Relaxed structures from a DFT study of P substituting for Si at the coincidence interface of Si-terminated CoSi2(111) with N-terminated wurtzite AlN(000-1)

They can include metastable forms and reference structures, such as a clean host or a free molecule. Learned potentials proposed many of the starting structures, and made any amorphous part.

A periodic cell (Al52Co36N52PSi71), relaxed in r2SCAN with the first 53 atoms held:
212
Lattice="11.2757 0 0 -5.6379 9.765 0 -1.1469 0.1713 22.6088" pbc="T T T"
Co 1.336 0.037 0.411
Co 5.09 0.062 0.425
Co 3.143 3.246 0.444
Co -0.554 3.274 0.433
Co -2.417 6.636 0.377
Co 5.113 6.554 0.401
Co 3.284 9.759 0.373
Co 6.971 3.286 0.582
Si -0.534 5.492 1.172
Si 3.195 5.456 1.185
Si 1.358 8.713 1.197
Si 5.07 2.213 1.343
Si 8.859 2.172 1.307
Si 6.989 5.485 1.274
Si 5.119 8.709 1.316
Si -2.42 8.757 1.317
Si 1.305 2.182 1.351
N 0.176 6.709 19.482
N 4.488 2.232 19.63
N 7.559 2.936 19.614
N -0.649 3.712 19.625
N 2.351 4.533 19.625
N 5.415 5.24 19.62
N -2.798 5.924 19.609
N 3.19 7.514 19.621
N -2.012 8.928 19.637
N 0.988 9.7 19.614
N 9.715 0.719 19.677
N 1.488 1.466 19.693
N -5.023 8.213 19.681
Al 6.229 1.706 20.177
Al 4.09 4 20.186
Al 7.144 4.7 20.184
Al -1.04 5.482 20.207
Al 1.856 6.281 20.202
Al -0.272 8.388 20.196
Al 3.259 0.918 20.273
Al -1.973 2.517 20.271
Al 1.117 3.248 20.291
Al 4.889 6.96 20.266
Al -3.301 7.631 20.295
Al 2.716 9.279 20.291
Al 0.179 0.21 20.4
Si 0.177 4.501 22.486
Si -5.459 7.832 22.547
Si 2.111 7.807 22.468
Si -1.71 7.852 22.473
Si -1.66 1.294 22.553
Si 2.057 1.276 22.568
Si 5.848 1.311 22.583
Si 3.943 4.515 22.59
Si -3.594 4.557 22.588
Co 0.189 6.721 22.59
Si 8.863 0.025 2.748
Si -2.422 6.574 2.745
Si 1.346 6.561 2.716
Si 1.338 0.032 2.788
Si 5.088 0.049 2.774
Si -0.536 3.268 2.775
Si 3.2 3.263 2.799
Si 5.094 6.562 2.754
Si 6.968 3.274 2.857
Co -0.513 5.478 3.435
Co 3.196 5.47 3.445
Co 6.967 5.493 3.526
Co 1.333 8.718 3.477
Co 1.325 2.172 3.63
Co 5.069 2.177 3.643
Co 8.878 2.162 3.582
Co -2.416 8.729 3.581
Co 5.086 8.731 3.587
Si -2.405 4.384 4.187
Si 1.338 4.372 4.297
Si 5.075 4.395 4.287
Si -0.531 7.633 4.3
Si 3.197 7.627 4.313
Si -4.309 7.662 4.339
Si -0.54 1.104 4.438
Si 6.987 1.099 4.376
Si 3.188 1.099 4.465
Si -0.503 5.482 5.732
Si 3.186 5.47 5.738
Si 6.948 5.541 5.778
Si -2.392 8.715 5.847
Si 1.343 8.718 5.797
Si 1.331 2.15 5.91
Si 5.074 2.162 5.904
Si 8.887 2.151 5.854
Si 5.029 8.767 5.872
Co -2.424 4.424 6.431
Co 1.358 4.388 6.609
Co 5.069 4.43 6.61
Co -0.499 7.61 6.631
Co 3.153 7.607 6.613
Co -4.327 7.783 6.693
Co 7.047 1.105 6.795
Co 3.126 1.023 6.946
Co -0.533 1.086 6.977
Si 7.002 3.343 7.086
Si -0.565 3.368 7.132
Si 5.065 6.601 7.149
Si -2.447 6.551 7.153
Si 3.197 3.265 7.268
Si -0.513 9.776 7.287
Si 1.319 6.479 7.459
Si 3.195 9.623 7.571
P -4.35 9.747 7.802
Si -2.42 4.135 8.724
Si 5.202 3.757 8.785
Si 1.428 4.229 8.899
Si 3.199 7.247 8.866
Si -0.64 7.292 8.898
Si -4.491 7.376 8.937
Si 6.928 0.539 9.026
Si -0.82 0.73 9.25
Co 7.133 2.759 9.232
Co -0.532 3.05 9.302
Co 5.069 5.921 9.256
Co 3.392 2.568 9.411
Co -2.56 6.254 9.362
Co -0.961 9.545 9.453
Co 1.454 6.283 10.062
Co 2.918 9.111 10.143
Si 6.996 4.905 10.182
Co -4.743 9.535 10.198
Si 5.442 1.803 10.335
Si 8.936 2.152 10.345
Si -0.724 5.208 10.275
Si 1.223 2.334 10.408
Si 3.557 4.594 10.352
Si 4.928 7.807 10.48
Si -2.853 8.141 10.469
Si 0.644 8.427 10.521
Si 2.999 0.746 10.594
N 7.064 4.793 12.043
N 6.039 1.77 12.12
N 9.171 2.385 12.126
N 1.088 3.038 12.143
N 3.967 4.141 12.127
N -1.031 5.36 12.097
N 1.906 6.203 12.197
N 4.967 7.158 12.185
N -3.103 7.766 12.243
N -0.075 8.471 12.218
N 2.768 9.258 12.234
N 0.243 0.186 12.267
N 3.214 0.933 12.379
Al 7.434 2.996 12.639
Al -2.791 5.946 12.63
Al 9.761 0.635 12.731
Al -0.685 3.578 12.655
Al 5.333 5.349 12.663
Al 0.231 6.675 12.749
Al 3.155 7.509 12.735
Al 4.387 2.339 12.798
Al 2.24 4.477 12.767
Al -4.912 8.277 12.808
Al 1.096 9.828 12.798
Al 1.473 1.37 12.925
Al -1.818 8.991 12.858
N 7.522 2.978 14.567
N -0.686 3.669 14.574
N 5.371 5.251 14.586
N -2.842 5.948 14.562
N 0.165 6.711 14.648
N 9.743 0.707 14.651
N 4.485 2.272 14.679
N 2.309 4.451 14.657
N 3.213 7.481 14.653
N -4.975 8.213 14.695
N -1.939 8.978 14.717
N 1.047 9.779 14.678
N 1.485 1.448 14.772
Al 6.23 1.756 15.247
Al -2.006 2.451 15.202
Al 4.064 4.017 15.249
Al 7.11 4.731 15.186
Al -1.125 5.427 15.183
Al 1.916 6.224 15.214
Al 4.955 6.993 15.236
Al -3.25 7.696 15.248
Al 2.793 9.242 15.236
Al 0.179 0.192 15.297
Al 3.229 0.967 15.298
Al 1.03 3.202 15.278
Al -0.218 8.476 15.257
N 6.238 1.728 17.143
N -1.99 2.461 17.116
N 4.081 3.995 17.146
N 7.121 4.717 17.101
N -1.121 5.436 17.075
N 1.927 6.231 17.101
N 4.952 6.985 17.141
N -3.281 7.699 17.145
N -0.251 8.475 17.128
N 2.779 9.244 17.138
N 0.178 0.203 17.19
N 3.218 0.956 17.184
N 1.051 3.216 17.165
Al 0.179 6.707 17.63
Al 4.501 2.231 17.735
Al 7.559 2.962 17.713
Al -0.684 3.706 17.726
Al 2.339 4.496 17.728
Al 5.396 5.241 17.721
Al -2.832 5.949 17.71
Al 3.209 7.493 17.718
Al -1.989 8.954 17.737
Al 1.038 9.723 17.718
Al 9.721 0.713 17.766
Al 1.476 1.458 17.781
Al -5.016 8.219 17.77

A periodic cell (Al52Co36N52PSi71), relaxed in r2SCAN with the first 53 atoms held:
212
Lattice="11.2757 0 0 -5.6379 9.765 0 -1.1469 0.1713 22.6088" pbc="T T T"
Co 1.336 0.037 0.411
Co 5.09 0.062 0.425
Co 3.143 3.246 0.444
Co -0.554 3.274 0.433
Co -2.417 6.636 0.377
Co 5.113 6.554 0.401
Co 3.284 9.759 0.373
Co 6.971 3.286 0.582
Si -0.534 5.492 1.172
Si 3.195 5.456 1.185
Si 1.358 8.713 1.197
Si 5.07 2.213 1.343
Si 8.859 2.172 1.307
Si 6.989 5.485 1.274
Si 5.119 8.709 1.316
Si -2.42 8.757 1.317
Si 1.305 2.182 1.351
N 0.176 6.709 19.482
N 4.488 2.232 19.63
N 7.559 2.936 19.614
N -0.649 3.712 19.625
N 2.351 4.533 19.625
N 5.415 5.24 19.62
N -2.798 5.924 19.609
N 3.19 7.514 19.621
N -2.012 8.928 19.637
N 0.988 9.7 19.614
N 9.715 0.719 19.677
N 1.488 1.466 19.693
N -5.023 8.213 19.681
Al 6.229 1.706 20.177
Al 4.09 4 20.186
Al 7.144 4.7 20.184
Al -1.04 5.482 20.207
Al 1.856 6.281 20.202
Al -0.272 8.388 20.196
Al 3.259 0.918 20.273
Al -1.973 2.517 20.271
Al 1.117 3.248 20.291
Al 4.889 6.96 20.266
Al -3.301 7.631 20.295
Al 2.716 9.279 20.291
Al 0.179 0.21 20.4
Si 0.177 4.501 22.486
Si -5.459 7.832 22.547
Si 2.111 7.807 22.468
Si -1.71 7.852 22.473
Si -1.66 1.294 22.553
Si 2.057 1.276 22.568
Si 5.848 1.311 22.583
Si 3.943 4.515 22.59
Si -3.594 4.557 22.588
Co 0.189 6.721 22.59
Si 8.867 0.028 2.748
Si -2.421 6.58 2.746
Si 1.35 6.564 2.719
Si 1.341 0.037 2.791
Si 5.09 0.051 2.775
Si -0.532 3.271 2.774
Si 3.201 3.261 2.807
Si 6.973 3.274 2.848
Si 5.097 6.57 2.758
Co -0.508 5.483 3.432
Co 3.201 5.473 3.445
Co 6.968 5.488 3.514
Co 1.338 8.719 3.477
Co 1.323 2.172 3.646
Co 5.084 2.18 3.634
Co 8.879 2.167 3.576
Co -2.416 8.737 3.583
Co 5.089 8.744 3.598
Si -2.403 4.391 4.177
Si 1.344 4.377 4.297
Si 5.079 4.394 4.285
Si -0.532 7.644 4.301
Si 3.205 7.631 4.317
Si -4.306 7.657 4.323
Si -0.544 1.112 4.443
Si 6.994 1.098 4.38
Si 3.202 1.11 4.465
Si -0.497 5.499 5.723
Si 3.197 5.471 5.737
Si 8.888 2.17 5.838
Si 6.953 5.527 5.761
Si 1.353 8.718 5.798
Si 1.332 2.129 5.949
Si 5.099 2.169 5.892
Si -2.415 8.735 5.869
Si 5.064 8.801 5.915
Co -2.417 4.43 6.416
Co 1.365 4.399 6.611
Co 5.082 4.423 6.611
Co -0.499 7.621 6.626
Co 3.171 7.612 6.614
Co -4.321 7.714 6.643
Co 7.084 1.1 6.808
Co 3.198 1.067 6.888
Co -0.591 1.134 7.037
Si 7.018 3.341 7.083
Si -0.562 3.407 7.114
Si -2.439 6.549 7.143
Si 5.07 6.589 7.134
Si 3.208 3.281 7.267
Si -0.492 9.781 7.278
Si 1.316 6.5 7.452
Si 3.195 9.594 7.624
Si -4.304 9.755 7.706
Si -2.413 4.15 8.711
Si 5.227 3.728 8.77
Si 1.427 4.266 8.889
Si 3.211 7.217 8.86
Si -0.668 7.306 8.886
Si -4.516 7.433 8.901
Si 6.922 0.521 9.03
P -0.801 0.804 9.238
Co 7.161 2.734 9.227
Co 5.085 5.887 9.24
Co -0.511 3.058 9.288
Co 3.427 2.534 9.404
Co -2.593 6.265 9.357
Co -0.997 9.561 9.441
Co 1.423 6.309 10.045
Co 2.876 9.046 10.142
Si 6.998 4.887 10.183
Co -4.83 9.523 10.197
Si 5.454 1.796 10.334
Si 8.961 2.166 10.329
Si 3.588 4.556 10.345
Si -0.741 5.227 10.268
Si 1.262 2.394 10.412
Si 4.914 7.729 10.498
Si -2.915 8.142 10.478
Si 0.608 8.435 10.518
Si 2.94 0.727 10.579
N 7.062 4.776 12.045
N 6.037 1.758 12.117
N 9.183 2.373 12.107
N 1.092 3.049 12.146
N 3.967 4.129 12.126
N -1.042 5.358 12.091
N 1.898 6.202 12.193
N 4.96 7.128 12.207
N -0.094 8.469 12.217
N 2.762 9.252 12.235
N 0.221 0.185 12.278
N -3.125 7.759 12.25
N 3.193 0.924 12.364
Al 7.436 2.981 12.632
Al -2.801 5.94 12.631
Al 9.751 0.626 12.741
Al -0.685 3.58 12.653
Al 5.334 5.329 12.675
Al 0.224 6.672 12.744
Al 3.146 7.503 12.738
Al 4.377 2.322 12.789
Al 2.243 4.483 12.768
Al -4.93 8.274 12.811
Al 1.089 9.816 12.797
Al 1.458 1.366 12.921
Al -1.836 8.986 12.854
N 7.522 2.97 14.561
N -0.69 3.666 14.57
N 5.369 5.24 14.594
N -2.847 5.942 14.562
N 0.159 6.708 14.645
N 9.733 0.704 14.657
N 4.479 2.263 14.673
N 2.308 4.45 14.658
N 3.207 7.476 14.656
N -4.984 8.209 14.699
N -1.947 8.974 14.714
N 1.04 9.772 14.677
N 1.479 1.446 14.769
Al 6.226 1.75 15.243
Al -2.009 2.448 15.204
Al 4.06 4.009 15.25
Al 7.109 4.723 15.186
Al -1.129 5.424 15.182
Al 1.911 6.221 15.215
Al 4.949 6.987 15.238
Al -3.258 7.692 15.247
Al 2.785 9.237 15.238
Al 0.173 0.189 15.296
Al 3.221 0.963 15.296
Al 1.027 3.2 15.276
Al -0.226 8.472 15.255
N 6.236 1.726 17.14
N -1.992 2.46 17.117
N 4.078 3.99 17.146
N 7.119 4.713 17.101
N -1.124 5.434 17.075
N 1.923 6.228 17.102
N 4.948 6.981 17.142
N -3.285 7.696 17.145
N -0.255 8.473 17.126
N 2.775 9.242 17.14
N 0.175 0.201 17.19
N 3.214 0.954 17.183
N 1.048 3.214 17.164
Al 0.176 6.705 17.63
Al 4.499 2.227 17.735
Al 7.557 2.96 17.714
Al -0.685 3.705 17.727
Al 2.337 4.493 17.728
Al 5.394 5.238 17.72
Al -2.834 5.947 17.71
Al 3.207 7.491 17.718
Al -1.993 8.951 17.737
Al 1.034 9.72 17.718
Al 9.718 0.71 17.766
Al 1.474 1.456 17.781
Al -5.019 8.216 17.77

A periodic cell (Al52Co36N52PSi71), relaxed in r2SCAN with the first 53 atoms held:
212
Lattice="11.2757 0 0 -5.6379 9.765 0 -1.1469 0.1713 22.6088" pbc="T T T"
Co 1.336 0.037 0.411
Co 5.09 0.062 0.425
Co 3.143 3.246 0.444
Co -0.554 3.274 0.433
Co -2.417 6.636 0.377
Co 5.113 6.554 0.401
Co 3.284 9.759 0.373
Co 6.971 3.286 0.582
Si -0.534 5.492 1.172
Si 3.195 5.456 1.185
Si 1.358 8.713 1.197
Si 5.07 2.213 1.343
Si 8.859 2.172 1.307
Si 6.989 5.485 1.274
Si 5.119 8.709 1.316
Si -2.42 8.757 1.317
Si 1.305 2.182 1.351
N 0.176 6.709 19.482
N 4.488 2.232 19.63
N 7.559 2.936 19.614
N -0.649 3.712 19.625
N 2.351 4.533 19.625
N 5.415 5.24 19.62
N -2.798 5.924 19.609
N 3.19 7.514 19.621
N -2.012 8.928 19.637
N 0.988 9.7 19.614
N 9.715 0.719 19.677
N 1.488 1.466 19.693
N -5.023 8.213 19.681
Al 6.229 1.706 20.177
Al 4.09 4 20.186
Al 7.144 4.7 20.184
Al -1.04 5.482 20.207
Al 1.856 6.281 20.202
Al -0.272 8.388 20.196
Al 3.259 0.918 20.273
Al -1.973 2.517 20.271
Al 1.117 3.248 20.291
Al 4.889 6.96 20.266
Al -3.301 7.631 20.295
Al 2.716 9.279 20.291
Al 0.179 0.21 20.4
Si 0.177 4.501 22.486
Si -5.459 7.832 22.547
Si 2.111 7.807 22.468
Si -1.71 7.852 22.473
Si -1.66 1.294 22.553
Si 2.057 1.276 22.568
Si 5.848 1.311 22.583
Si 3.943 4.515 22.59
Si -3.594 4.557 22.588
Co 0.189 6.721 22.59
Si -2.419 6.577 2.745
Si 1.351 6.563 2.72
Si 1.339 0.035 2.793
Si 5.094 0.048 2.777
Si 8.872 0.025 2.75
Si -0.531 3.267 2.775
Si 3.201 3.264 2.803
Si 6.971 3.274 2.848
Si 5.098 6.566 2.756
Co -0.507 5.479 3.431
Co 3.2 5.477 3.453
Co 6.97 5.488 3.516
Co 1.347 8.716 3.485
Co 1.327 2.173 3.638
Co 5.079 2.18 3.631
Co 8.876 2.165 3.571
Co -2.415 8.734 3.58
Co 5.09 8.732 3.601
Si -2.399 4.386 4.176
Si 1.344 4.373 4.303
Si 5.079 4.394 4.28
Si -0.529 7.639 4.293
Si 3.21 7.631 4.341
Si -4.3 7.657 4.332
Si -0.542 1.109 4.441
Si 6.99 1.099 4.373
Si 3.198 1.106 4.466
Si -0.495 5.487 5.725
Si 3.192 5.474 5.747
Si 8.882 2.165 5.833
Si 6.961 5.523 5.761
Si 1.361 8.714 5.809
Si 1.335 2.131 5.936
Si 5.085 2.166 5.888
Si -2.41 8.732 5.864
Si 5.075 8.785 5.911
Co -2.416 4.419 6.416
Co 1.37 4.399 6.619
Co 5.072 4.426 6.6
Co -0.492 7.617 6.606
Co 3.175 7.605 6.672
Co -4.302 7.715 6.668
Co 7.055 1.11 6.786
Co -0.578 1.13 6.95
Co 3.18 1.055 6.901
Si 7.011 3.346 7.077
Si -0.558 3.39 7.124
Si -2.42 6.539 7.137
Si 5.103 6.58 7.125
Si 3.204 3.272 7.264
Si -0.502 9.774 7.273
Si 1.304 6.493 7.46
Si 3.201 9.655 7.544
Si -4.335 9.762 7.757
Si -2.424 4.161 8.713
Si 5.215 3.753 8.757
Si 1.423 4.253 8.906
P 3.188 7.22 8.882
Si -0.675 7.328 8.874
Si -4.536 7.415 8.928
Si 6.939 0.542 9.015
Si -0.784 0.758 9.213
Co 7.138 2.761 9.226
Co -0.529 3.084 9.298
Co 4.991 5.924 9.257
Co -2.597 6.277 9.348
Co 3.417 2.514 9.397
Co -1.009 9.589 9.434
Co 1.367 6.378 9.954
Co 2.895 9.027 10.11
Si 6.977 4.915 10.166
Si 5.453 1.803 10.332
Si 8.95 2.18 10.327
Si -0.748 5.244 10.266
Co -4.795 9.508 10.251
Si 1.213 2.34 10.403
Si 3.597 4.489 10.372
Si 4.908 7.793 10.5
Si -2.897 8.14 10.474
Si 0.569 8.474 10.514
Si 2.947 0.73 10.598
N 7.049 4.793 12.033
N 6.033 1.765 12.116
N 9.165 2.385 12.113
N 1.08 3.041 12.139
N 3.965 4.115 12.142
N -1.046 5.366 12.091
N 1.907 6.204 12.181
N 4.954 7.142 12.198
N -3.117 7.762 12.25
N -0.096 8.478 12.219
N 2.756 9.253 12.22
N 0.223 0.185 12.29
N 3.196 0.928 12.379
Al 7.426 2.995 12.628
Al -0.693 3.583 12.646
Al -2.803 5.944 12.631
Al 9.744 0.633 12.729
Al 5.325 5.34 12.673
Al 0.231 6.675 12.732
Al 3.141 7.506 12.734
Al 4.38 2.318 12.806
Al 2.23 4.481 12.764
Al -4.926 8.273 12.811
Al 1.091 9.823 12.798
Al 1.457 1.372 12.928
Al -1.836 8.988 12.864
N 7.515 2.976 14.56
N -0.692 3.67 14.568
N 5.364 5.245 14.591
N -2.85 5.944 14.562
N 0.16 6.711 14.637
N 9.73 0.707 14.65
N 4.479 2.264 14.683
N 2.304 4.451 14.654
N 3.205 7.481 14.654
N -4.984 8.21 14.699
N -1.948 8.975 14.721
N 1.041 9.776 14.676
N 1.477 1.449 14.775
Al 6.226 1.753 15.247
Al -2.012 2.452 15.199
Al 4.056 4.012 15.25
Al 7.104 4.727 15.187
Al -1.13 5.428 15.178
Al 1.909 6.224 15.211
Al 4.946 6.991 15.238
Al -3.259 7.693 15.249
Al 2.785 9.24 15.238
Al 0.169 0.191 15.293
Al 3.219 0.964 15.301
Al 1.023 3.203 15.277
Al -0.225 8.473 15.254
N 6.236 1.727 17.143
N -1.993 2.462 17.114
N 4.077 3.992 17.146
N 7.117 4.715 17.102
N -1.125 5.436 17.072
N 1.923 6.229 17.099
N 4.947 6.983 17.142
N -3.286 7.697 17.146
N -0.255 8.474 17.126
N 2.775 9.243 17.139
N 0.173 0.202 17.188
N 3.213 0.955 17.187
N 1.047 3.216 17.165
Al 0.175 6.706 17.63
Al 4.498 2.229 17.735
Al 7.556 2.961 17.714
Al -0.687 3.707 17.726
Al 2.335 4.495 17.728
Al 5.392 5.239 17.721
Al -2.835 5.948 17.71
Al 3.206 7.492 17.718
Al -1.993 8.952 17.737
Al 1.034 9.721 17.718
Al 9.717 0.712 17.766
Al 1.472 1.457 17.781
Al -5.02 8.218 17.77

A periodic cell (Al52Co36N52PSi71), relaxed in r2SCAN with the first 53 atoms held:
212
Lattice="11.2757 0 0 -5.6379 9.765 0 -1.1469 0.1713 22.6088" pbc="T T T"
Co 1.336 0.037 0.411
Co 5.09 0.062 0.425
Co 3.143 3.246 0.444
Co -0.554 3.274 0.433
Co -2.417 6.636 0.377
Co 5.113 6.554 0.401
Co 3.284 9.759 0.373
Co 6.971 3.286 0.582
Si -0.534 5.492 1.172
Si 3.195 5.456 1.185
Si 1.358 8.713 1.197
Si 5.07 2.213 1.343
Si 8.859 2.172 1.307
Si 6.989 5.485 1.274
Si 5.119 8.709 1.316
Si -2.42 8.757 1.317
Si 1.305 2.182 1.351
N 0.176 6.709 19.482
N 4.488 2.232 19.63
N 7.559 2.936 19.614
N -0.649 3.712 19.625
N 2.351 4.533 19.625
N 5.415 5.24 19.62
N -2.798 5.924 19.609
N 3.19 7.514 19.621
N -2.012 8.928 19.637
N 0.988 9.7 19.614
N 9.715 0.719 19.677
N 1.488 1.466 19.693
N -5.023 8.213 19.681
Al 6.229 1.706 20.177
Al 4.09 4 20.186
Al 7.144 4.7 20.184
Al -1.04 5.482 20.207
Al 1.856 6.281 20.202
Al -0.272 8.388 20.196
Al 3.259 0.918 20.273
Al -1.973 2.517 20.271
Al 1.117 3.248 20.291
Al 4.889 6.96 20.266
Al -3.301 7.631 20.295
Al 2.716 9.279 20.291
Al 0.179 0.21 20.4
Si 0.177 4.501 22.486
Si -5.459 7.832 22.547
Si 2.111 7.807 22.468
Si -1.71 7.852 22.473
Si -1.66 1.294 22.553
Si 2.057 1.276 22.568
Si 5.848 1.311 22.583
Si 3.943 4.515 22.59
Si -3.594 4.557 22.588
Co 0.189 6.721 22.59
Si -2.424 6.577 2.748
Si 1.344 6.564 2.724
Si 1.337 0.037 2.791
Si 8.864 0.033 2.752
Si 5.088 0.052 2.775
Si -0.538 3.275 2.777
Si 3.199 3.264 2.802
Si 6.971 3.28 2.849
Si 5.096 6.566 2.757
Co -0.517 5.483 3.442
Co 3.196 5.474 3.445
Co 6.968 5.489 3.523
Co 1.335 8.721 3.478
Co 1.321 2.175 3.635
Co 5.078 2.184 3.631
Co 8.873 2.176 3.579
Co -2.417 8.736 3.582
Co 5.085 8.739 3.591
Si -2.408 4.391 4.216
Si 1.338 4.376 4.296
Si 5.074 4.398 4.285
Si -0.533 7.644 4.305
Si 3.201 7.633 4.319
Si -4.308 7.66 4.324
Si -0.548 1.112 4.441
Si 6.988 1.102 4.375
Si 3.195 1.112 4.454
Si -0.508 5.491 5.738
Si 3.187 5.474 5.737
Si 8.875 2.18 5.839
Si 6.95 5.53 5.771
Si 1.349 8.726 5.799
Si 1.329 2.132 5.932
Si 5.082 2.172 5.887
Si -2.412 8.744 5.862
Si 5.056 8.789 5.897
Co -2.428 4.436 6.488
Co 1.356 4.4 6.604
Co 5.071 4.432 6.609
Co -0.493 7.622 6.635
Co 3.157 7.611 6.619
Co -4.322 7.724 6.649
Co 7.062 1.111 6.798
Co 3.185 1.066 6.871
Co -0.6 1.129 6.951
Si 6.983 3.337 7.074
Si -0.545 3.379 7.121
Si -2.437 6.59 7.124
Si 5.062 6.6 7.14
Si 3.195 3.28 7.257
Si -0.505 9.787 7.279
Si 1.325 6.485 7.468
Si 3.198 9.617 7.587
Si -4.333 9.771 7.723
P -2.441 4.109 8.725
Si 5.201 3.746 8.778
Si 1.419 4.221 8.89
Si 3.212 7.248 8.875
Si -0.663 7.281 8.898
Si -4.489 7.431 8.908
Si 6.932 0.541 9.027
Si -0.747 0.756 9.212
Co 7.166 2.771 9.228
Co 5.092 5.914 9.249
Co -0.589 3.094 9.303
Co -2.581 6.174 9.331
Co 3.372 2.581 9.403
Co -0.952 9.53 9.45
Co 1.464 6.272 10.065
Co 2.937 9.135 10.148
Si 6.977 4.889 10.201
Co -4.75 9.503 10.229
Si 5.436 1.802 10.32
Si 3.557 4.604 10.344
Si -0.709 5.215 10.284
Si 8.924 2.048 10.363
Si 1.192 2.318 10.39
Si -2.838 8.112 10.446
Si 4.942 7.784 10.489
Si 0.653 8.416 10.514
Si 2.987 0.736 10.569
N 6.041 1.764 12.11
N 9.171 2.36 12.132
N 1.078 3.027 12.131
N 3.966 4.134 12.121
N 7.065 4.781 12.051
N -1.034 5.355 12.098
N 1.905 6.196 12.197
N 4.966 7.14 12.194
N -3.093 7.749 12.226
N -0.071 8.464 12.211
N 2.772 9.248 12.238
N 0.244 0.174 12.285
N 3.213 0.925 12.359
Al 7.436 2.983 12.639
Al -0.69 3.566 12.65
Al -2.79 5.936 12.636
Al 9.766 0.618 12.747
Al 5.329 5.336 12.671
Al 0.232 6.671 12.749
Al 3.155 7.498 12.738
Al 4.386 2.329 12.787
Al 2.236 4.465 12.758
Al -4.906 8.262 12.804
Al -1.818 8.984 12.846
Al 1.097 9.821 12.794
Al 1.475 1.363 12.918
N 7.522 2.971 14.567
N -0.687 3.662 14.57
N 5.37 5.241 14.59
N -2.841 5.94 14.564
N 0.165 6.705 14.647
N 9.743 0.698 14.661
N 4.485 2.264 14.671
N 2.308 4.444 14.651
N 3.212 7.473 14.655
N -4.971 8.202 14.693
N -1.94 8.972 14.707
N 1.047 9.773 14.674
N 1.488 1.444 14.768
Al 6.229 1.75 15.245
Al -2.005 2.444 15.203
Al 4.061 4.008 15.246
Al 7.11 4.724 15.187
Al -1.124 5.42 15.183
Al 1.916 6.216 15.213
Al 4.955 6.987 15.236
Al -3.248 7.69 15.248
Al 2.791 9.234 15.238
Al 0.184 0.184 15.293
Al 3.229 0.961 15.294
Al 1.029 3.195 15.275
Al -0.219 8.471 15.253
N 6.238 1.725 17.141
N -1.99 2.458 17.116
N 4.08 3.99 17.144
N 7.121 4.713 17.102
N -1.121 5.432 17.075
N 1.927 6.226 17.1
N 4.952 6.981 17.141
N -3.28 7.695 17.145
N -0.252 8.472 17.125
N 2.778 9.24 17.139
N 0.18 0.198 17.188
N 3.218 0.952 17.182
N 1.051 3.212 17.163
Al 0.179 6.704 17.629
Al 4.501 2.227 17.735
Al 7.559 2.959 17.713
Al -0.683 3.703 17.727
Al 2.338 4.492 17.727
Al 5.396 5.237 17.72
Al -2.832 5.946 17.71
Al 3.209 7.489 17.718
Al -1.989 8.951 17.737
Al 1.037 9.719 17.718
Al 9.722 0.709 17.765
Al 1.477 1.454 17.78
Al -5.015 8.215 17.77
